DFT results

formula; case; method; remark; VBM depth below vacuum [eV]
Se2 Zr1; freestanding sheet; DFT-HSE06; -; 5.99
Mo1 Se4 W1; freestanding sheet, uniaxial ΔL/L0 = +3.6% along the in-plane direction orthogonal to a shortest lattice vector; DFT-PBE; -; 5.18
Hf3 Se8 Zr1; freestanding sheet, +1.5% equibiaxial in-plane strain; DFT-PBE; -; 5.72
Cl2 Ni1; freestanding sheet, +1.2% equibiaxial in-plane strain; DFT-HSE06; -; 8.02
SnSSe; sheet; DFT-PBEsol; -; 6.13
Ga3 S2 Se4 Tl3; freestanding sheet; DFT-PBEsol; -; 5.83
BiSbBr6; sheet; DFT-PBE; -; 6.70
O3 Pb1 Se1; freestanding sheet; PBE0@PBE; -; 7.18
HfSnS4; sheet; WC; -; 6.53
O2 Sn1; freestanding sheet; DFT-HSE06; -; 9.59
As2 Br2 Hf1 Ti1; freestanding sheet, +1% equibiaxial in-plane strain; LAK; doubtful; 5.47
Cu2WS4; sheet, +2% biaxial strain in its plane; DFT-HSE06; -; 6.46